Calculated properties

HSE06 + spin-orbit coupling predicts that In0.4375Ga0.5625As/In0.1875Al0.8125As on In0.125Ga0.875As(001) has a conduction band offset of In0.1875Al0.8125As with respect to In0.4375Ga0.5625As of 0.621 eV, a valence band offset of In0.4375Ga0.5625As with respect to In0.1875Al0.8125As of 0.543 eV, a calculated energy gap of In0.4375Ga0.5625As of 0.768 eV and a calculated energy gap of In0.1875Al0.8125As of 1.93 eV.
r2SCAN+rVV10 with HSE06 band edges predicts that P21/m TiS3(001) on P-3m1 Cs2PtC2(10-10) has a valence band offset of TiS3 with respect to Cs2PtC2 of -1.05 eV and a conduction band offset of TiS3 with respect to Cs2PtC2 of -1.48 eV.
r2SCAN+rVV10 predicts that P-3m1 La2O3(01-11) on I4/mmm Sm2O2Te(101) has a work per unit area to separate the interface into two free surfaces of 1.35 J/m², a shortest interfacial contact distance of 2.25 Å and an interface dipole potential step ΔV of 0.0983 eV.
r2SCAN+rVV10 predicts that BaSiF6(10-10) [R-3m]/NaF(100) [Fm-3m] has a work per unit area to separate the interface into two free surfaces of 0.335 J/m², a shortest interfacial contact distance of 2.19 Å and an interface dipole potential step ΔV of 0.747 eV.
r2SCAN+rVV10 gives BN(100) [F-43m]/PdSe2(001) [Pbca] a work per unit area to separate the interface into two free surfaces of 0.494 J/m², a shortest interfacial contact distance of 2.17 Å and an interface dipole potential step ΔV of 0.605 eV.
r2SCAN+rVV10 predicts that P-3m1 PtSe2(0001) on P42/mnm SnO2(110), fit 2 has a shortest interfacial contact distance of 2.69 Å and an interface dipole potential step ΔV of -1.06 eV.
r2SCAN+rVV10 gives Imma Ca3GeO(110) on P-3m1 MgAl2C2(0001) a work per unit area to separate the interface into two free surfaces of 1.59 J/m², a shortest interfacial contact distance of 1.76 Å and an interface dipole potential step ΔV of 0.117 eV.
r2SCAN+rVV10 gives Nb(100) [Im-3m]/SrO(100) [Fm-3m] a shortest interfacial contact distance of 2.23 Å and an interface dipole potential step ΔV of 3.10 eV.
r2SCAN+rVV10 predicts that the Sc(0001)/MoSSe monolayer (S side down) contact (remark: the sheet didn't stay whole) has a work of separation without relaxation of 3.09 J/m², an interlayer spacing at the contact of 1.75 Å, a WF of the contact of 3.85 eV and a vacuum-level shift ΔE_vac upon sheet adsorption of 0.390 eV.
r2SCAN+rVV10 with HSE06 band edges predicts that ZrRu(110) [Pm-3m] deposited on YScO3(001) [Pnma] (remark: this method failed a lab check: a barrier's change between two metals on one substrate) has an Ec − EF at the interface of 2.57 eV and an EF − Ev at the interface of 3.73 eV.
r2SCAN+rVV10 gives the Pd(100)/WSe2 monolayer contact a work of separation without relaxation of 1.28 J/m², an interlayer spacing at the contact of 2.35 Å, a WF of the contact of 5.17 eV and a vacuum-level shift ΔE_vac upon sheet adsorption of -0.628 eV.
r2SCAN+rVV10 with HSE06 band edges predicts that TiN(100) [Fm-3m] deposited on SiS2(110) [Ibam] (remark: this method failed a lab check: a barrier's change between two metals on one substrate) has an Ec − EF at the interface of 0.328 eV and an EF − Ev at the interface of 3.55 eV.
r2SCAN+rVV10 predicts that Mo2C(010) [Pbcn]/ScBO3(10-11) [R-3c] has a shortest interfacial contact distance of 2.10 Å and an interface dipole potential step ΔV of 0.757 eV.
r2SCAN+rVV10 with HSE06 band edges gives NbRuSb(110) [F-43m]/B2O3(01-11) [P3121] a valence band offset of NbRuSb with respect to B2O3 of 4.51 eV and a conduction band offset of NbRuSb with respect to B2O3 of -3.01 eV.
r2SCAN+rVV10 with HSE06 band edges gives F-43m GaN(110) on P213 RuSi(110) a valence band offset of GaN with respect to RuSi of -2.47 eV and a conduction band offset of GaN with respect to RuSi of -0.165 eV.
r2SCAN+rVV10 predicts that Na(111) [Im-3m]/Mo3Te4(10-11) [R-3] has a work per unit area to separate the interface into two free surfaces of 1.28 J/m², a shortest interfacial contact distance of 2.72 Å and a contact potential difference V_CPD of -2.38 eV.